Calculations on a (010)-oriented surface of Mn2Fe3 in No. 69 (5.9 Å film) with GGA-PBEsol (remark: doubtful) yield a computed E_gap of 0.00 eV.

Calculations on a (100)-oriented surface of ordered Ge0.5Si0.5O2 in No. 65 (12.3 Å film) with HSE06@PBE yield a computed E_gap of 4.46 eV.